Computed values

| Formula | Space group | Theory | Total magnetic moment per atom [μB per atom] |
|---|---|---|---|
| AuRhY₃ | R3 | r²SCAN | 0.00 |
| TaO₃H | Ima2 | r2SCAN+D4 | 0.00 |
| TlAsS₂ | R3̄m | r2SCAN+rVV10 | 0.00 |
| rock-salt niobium monocarbide | Fm3̄m | PBEsol | 0.00 |
| ZnBr2 | I-42d | r²SCAN | 0.00 |
| AlCdCl₄ | P3̄ | r²SCAN | 0.00 |
| AlSrSi₃ | I4mm | r²SCAN | 0.00 |
| Zn₇Ag | Fm3̄m | r²SCAN | 0.00 |
| Ta₇Zn₄Li₅O₂₄ | R3 | r²SCAN | 0.00 |
| Fe₃CrO₈H₄ | R3m | r2SCAN+rVV10 | 0.12 |
| AuCuS | Cmcm | r²SCAN | 0.00 |
| CoRe₆Ge | P6̄m2 | r²SCAN | 0.00 |